Simulation summary

crystal, space group, case, functional, result, measured
IrWO5, Amm2, +0.8% biaxial strain in the (001) plane, PBE, unit-cell parameter a 3.829 Å; cell length b 3.993 Å; cell parameter along the c axis 12.44 Å; density ρ 7.961 g/cm3; mean distance to the closest neighbouring atom 1.917 Å; minimum first-shell distance around W 1.802 Å, -
hexagonal boron nitride, -, -2.4% uniaxial strain along [1-100], rev-vdW-DF2, unit-cell parameter a 2.469 Å; cell parameter along the c axis 6.538 Å; density ρ 2.354 g/cm3; mean distance to the closest neighbouring atom 1.425 Å; minimum first-shell distance around B 1.425 Å; longest B–neighbour distance in the first coordination sphere 1.442 Å, "unstrained BN (hexagonal (layered), P63/mmc): a = 2.504, c = 6.661 Å; unstrained BN (hexagonal, P63/mmc): density = 2.2 g/cm³"
high-temperature clinoenstatite (magnesium metasilicate), -, -, PBE, "unit-cell parameter a 10.18 Å; cell length b 8.836 Å; cell parameter along the c axis 5.367 Å; density ρ 2.994 g/cm3; mean distance to the closest neighbouring atom 1.710 Å; ∠(a, c) of the conventional cell 112.7 °", MgSiO3 (phase not stated): density = 3.18 g/cm³ (given as specific gravity)
monoclinic SnGeSiS₆, "Cc, No. 9", -3% biaxial strain in the (001) plane, r2SCAN, unit-cell parameter a 12.50 Å; cell length b 12.52 Å; cell parameter along the c axis 5.964 Å; density ρ 3.200 g/cm3; mean distance to the closest neighbouring atom 2.191 Å; minimum first-shell distance around Sn 2.393 Å, -
trigonal Ta₂NbCo₉, "P3̄m1, No. 164", at 7.5 GPa, r2SCAN, unit-cell parameter a 5.048 Å; cell parameter along the c axis 6.184 Å; density ρ 11.99 g/cm3; mean distance to the closest neighbouring atom 2.523 Å; minimum first-shell distance around Nb 2.522 Å; longest Nb–neighbour distance in the first coordination sphere 2.524 Å, -
orthorhombic AuIn₄, "Ccce, No. 68", +0.75% biaxial strain in the (001) plane, PBE, unit-cell parameter a 6.475 Å; cell length b 12.48 Å; cell parameter along the c axis 6.491 Å; density ρ 8.309 g/cm3; mean distance to the closest neighbouring atom 2.904 Å; minimum first-shell distance around Au 2.904 Å, -
rhombohedral ordered Ge₀.₁Si₀.₉, "R3m, No. 160", +1.6% uniaxial strain along [0001], PBEsol, unit-cell parameter a 3.848 Å; cell parameter along the c axis 47.98 Å; density ρ 2.634 g/cm3; mean distance to the closest neighbouring atom 2.365 Å; minimum first-shell distance around Ge 2.380 Å; longest Ge–neighbour distance in the first coordination sphere 2.423 Å, -
stannite Cu2HgSiTe4, I-42m, -, r2SCAN, unit-cell parameter a 6.152 Å; cell parameter along the c axis 11.85 Å; density ρ 6.416 g/cm3; mean distance to the closest neighbouring atom 2.596 Å, "a = 6.092, c = 11.831 Å (tetragonal), density = 6.551 g/cm³ (stannite, 300 K, X-ray)"